Ga3AlAs4 (Amm2) was studied in PET-OMat-S (machine-learned potential) (remark: without LO-TO splitting), where its highest phonon wavenumber at q = 0 (without LO–TO splitting) equals 349 cm^-1.

Within PBE, lithium thiogallate (P3m1, no. 156) is found to have a Voigt–Reuss–Hill shear modulus of 17.46 GPa, an isotropic Young's modulus in the Voigt–Reuss–Hill (VRH) scheme of 45.42 GPa, an elastic constant C11 of 78.84 GPa, an elastic constant C12 of 36.19 GPa and an elastic constant C13 of 17.81 GPa.

Within rev-vdW-DF2, AlBN₂ (Pmmn, no. 59) (at 2 GPa) is found to have a d_max from B to its first coordination shell of 1.541 Å and a ΔV/V of -3.737 %.

Tl₂ClI (Amm2, no. 38) (-3% uniaxial strain parallel to [100]) was studied in PBEsol, where its hole eff. mass (directional harmonic avg.) equals 0.334 m₀, its strain energy equals 1.177 meV atom⁻¹ and its uniaxial stress (tension positive) equals -0.366 GPa.

CuCdF₄ (P4/mmm, no. 123) was studied in LDA (remark: not the ground state), where its formation energy equals -1.82 eV/atom.

NiAs-type manganese selenide (P6₃/mmc, no. 194) was studied in PET-OMat-S (machine-learned potential) (remark: without LO-TO splitting), where its highest phonon wavenumber at q = 0 (without LO–TO splitting) equals 185 cm^-1.

Within rSCAN, AlBNP (P6̄m2, no. 187) is found to have a density of states N(E) averaged over approximately E_F ± 0.2 eV of 0.466 states/eV per atom and an avg. Fermi velocity v_F of 3.862 10⁵ m/s.

silicon carbide (R3̄m, no. 166) was studied in PBEsol, where its calculated energy band gap equals 0.26 eV. Experiment gives SiC (hexagonal, P63mc) a band gap of 2.86 eV (single crystal, 300 K, indirect, optical absorption).

Within revTPSS, GaIn₂Sb₃ (P3m1, no. 156) is found to have a calculated energy band gap of 0.00 eV.

PbSi₇C₈ (Pm, no. 6) was studied in LDA, where its calculated energy band gap equals 0.89 eV.

Within WC, Pb2CO3Br2 (P4/mbm) is found to have a conduction-band effective mass of 0.52 m₀.

Within PBEsol0, zinc-blende indium arsenide (F4̄3m, no. 216) is found to have a calculated E_g (direct) of 0.704 eV. Experiment gives it a band gap of 0.35 eV (bulk).